Simulation summary

r²SCAN + SOC predicts that electrons in GeSi3O8 (P3221) has a thermopower S with 1e+18 carriers/cm³ at 600 K of -506 uV/K, a thermopower S with 1e+19 carriers/cm³ at 600 K of -310 uV/K and a thermopower S with 1e+20 carriers/cm³ at 600 K of -134 uV/K.

r²SCAN + SOC gives electron carriers in inverse spinel zinc orthostannate (Imma) a thermopower S with 1e+18 carriers/cm³ at 600 K of -404 uV/K, a thermopower S with 1e+19 carriers/cm³ at 600 K of -214 uV/K and a thermopower S with 1e+20 carriers/cm³ at 600 K of -71 uV/K.

HSE06 + SOC gives hole carriers in scandium carbodiimide (R-3c) a thermopower S with 1e+18 carriers/cm³ at 600 K of 831 uV/K, a thermopower S with 1e+19 carriers/cm³ at 600 K of 633 uV/K, a thermopower S with 1e+20 carriers/cm³ at 600 K of 434 uV/K and a thermopower S with 1e+21 carriers/cm³ at 600 K of 235 uV/K.

HSE06 + SOC gives hole carriers in InSbSe (Pm) a thermopower S with 1e+18 carriers/cm³ at 600 K of 563 uV/K, a thermopower S with 1e+19 carriers/cm³ at 600 K of 366 uV/K, a thermopower S with 1e+20 carriers/cm³ at 600 K of 178 uV/K and a thermopower S with 1e+21 carriers/cm³ at 600 K of 46 uV/K.

HSE06 + SOC predicts that hole carriers in selenium disulfide (C2) has a thermopower S with 1e+18 carriers/cm³ at 600 K of 630 uV/K, a thermopower S with 1e+19 carriers/cm³ at 600 K of 432 uV/K, a thermopower S with 1e+20 carriers/cm³ at 600 K of 240 uV/K and a thermopower S with 1e+21 carriers/cm³ at 600 K of 93 uV/K.

r²SCAN + SOC predicts that electrons in In2SnTe4 (I-4) (remark: The undoped crystal's own electrons and holes change the coefficient by 10 μV/K or more up to 10¹⁸ per cm³ at 600 K and up to 10¹⁹ at 900 K, and the second set's often at heavier doping and lower temperature too. Those values hang on the gap, and on giving electrons and holes the same relaxation time. r2SCAN usually makes a gap too narrow. HSE06 gives these bands a gap of 0.66 eV) has a thermopower S with 1e+18 carriers/cm³ at 600 K of -231 uV/K, a thermopower S with 1e+19 carriers/cm³ at 600 K of -244 uV/K, a thermopower S with 1e+20 carriers/cm³ at 600 K of -100 uV/K and a thermopower S with 1e+21 carriers/cm³ at 600 K of -89 uV/K.

r²SCAN + SOC gives electron carriers in CuC4ONH7Cl (C2/m) a thermopower S with 1e+18 carriers/cm³ at 600 K of -742 uV/K, a thermopower S with 1e+19 carriers/cm³ at 600 K of -543 uV/K, a thermopower S with 1e+20 carriers/cm³ at 600 K of -345 uV/K and a thermopower S with 1e+21 carriers/cm³ at 600 K of -147 uV/K.

HSE06 + SOC predicts that hole carriers in BaSe2S (P-421m) has a thermopower S with 1e+18 carriers/cm³ at 600 K of 768 uV/K, a thermopower S with 1e+19 carriers/cm³ at 600 K of 570 uV/K, a thermopower S with 1e+20 carriers/cm³ at 600 K of 377 uV/K and a thermopower S with 1e+21 carriers/cm³ at 600 K of 200 uV/K.

HSE06 + SOC gives electrons in MgZnSi2P4 (I-4) a thermopower S with 1e+18 carriers/cm³ at 600 K of -464 uV/K, a thermopower S with 1e+19 carriers/cm³ at 600 K of -272 uV/K, a thermopower S with 1e+20 carriers/cm³ at 600 K of -136 uV/K and a thermopower S with 1e+21 carriers/cm³ at 600 K of -63 uV/K.

HSE06 + SOC gives electrons in SbO2 (Pnna) a thermopower S with 1e+18 carriers/cm³ at 600 K of -605 uV/K, a thermopower S with 1e+19 carriers/cm³ at 600 K of -407 uV/K, a thermopower S with 1e+20 carriers/cm³ at 600 K of -214 uV/K and a thermopower S with 1e+21 carriers/cm³ at 600 K of -62 uV/K.

r²SCAN + SOC gives electron carriers in Hf2ZrNiPd3As4 (Pm) (remark: The undoped crystal's own electrons and holes change the coefficient by 10 μV/K or more up to 10²⁰ per cm³ at 300 K, up to 10²¹ at 600 K and up to 10²¹ at 900 K, and the second set's often at heavier doping and lower temperature too. Those values, of which some even have their sign reversed, hang on the overlap, and on giving electrons and holes the same relaxation time. r2SCAN can close a real gap. HSE06 gives these bands no gap) a thermopower S with 1e+18 carriers/cm³ at 600 K of 2 uV/K, a thermopower S with 1e+19 carriers/cm³ at 600 K of 2 uV/K, a thermopower S with 1e+20 carriers/cm³ at 600 K of -5 uV/K and a thermopower S with 1e+21 carriers/cm³ at 600 K of -47 uV/K.

r²SCAN + SOC gives hole carriers in rhombohedral lanthanum aluminate (R-3c) a thermopower S with 1e+18 carriers/cm³ at 600 K of 837 uV/K, a thermopower S with 1e+19 carriers/cm³ at 600 K of 639 uV/K, a thermopower S with 1e+20 carriers/cm³ at 600 K of 441 uV/K and a thermopower S with 1e+21 carriers/cm³ at 600 K of 248 uV/K.